formula	symmetry	system	method	result
Ti3YBa2O8	P4/mmm, #123	-	PBEsol+DMFT at 600 K	relative DMFT spectral weight of the magnetic ions at the poorer gap edge (taken as 0 for no gap or a gap set by a wide band) 0.0 %
brownmillerite-type GaMnSr2O5	-	-	PBEsol+DMFT at 600 K	relative DMFT spectral weight of the magnetic ions at the poorer gap edge (taken as 0 for no gap or a gap set by a wide band) 60 %; DMFT average long-lived local moment per Mn atom 3.9 Bohr magnetons
double perovskite Mn2LaBaO6	-	-	PBEsol+DMFT at 600 K	relative DMFT spectral weight of the magnetic ions at the poorer gap edge (taken as 0 for no gap or a gap set by a wide band) 0.0 %; DMFT average long-lived local moment per Mn atom 3.4 Bohr magnetons
Mn3O4	Cmcm, #63	double counting: following, kelvin: 600	PBEsol+DMFT at 600 K	relative DMFT spectral weight of the magnetic ions at the poorer gap edge (taken as 0 for no gap or a gap set by a wide band) 67 %; DMFT average long-lived local moment per Mn atom 4.2 Bohr magnetons